First-principles data

Calculations on Mg16Co15Ge16As (I-42m) with r²SCAN yield a formation energy per atom of -0.2 eV atom⁻¹.
With r²SCAN, we obtain for PrMg2Ni9 (R-3m) an average volume per atom of 13 Å³/atom.
With r²SCAN, we obtain for the (021) facet of MoAl4 (Cm) (slab: large) an E_ads(O) from r2SCAN of -2.281 eV.
Calculations on Zn2GaO2N (Cmc2_1) with r²SCAN yield a net spin moment of 0.0 μB per atom.
Calculations on Ca7PtSn16O32 (P1) with r²SCAN yield a theoretical energy gap of 2.1 eV.
Calculations on Pb2Lu2O7 (Fd-3m) (start: r²SCAN) with G₀W₀@r²SCAN yield a G0W0-corrected r2SCAN minimum direct band gap of 2.47 eV and a ΔE_g (direct minus fundamental, G0W0 from r²SCAN) of 0.00 eV.
Calculations on Bi3ScO6 (R-3) with DD-r²SCANH with spin-orbit coupling yield a theoretical energy gap of 3.9 eV.
With r²SCAN, we obtain for alpha-Zn3P2 (P42/nmc) a net spin moment of 0.0 μB per atom.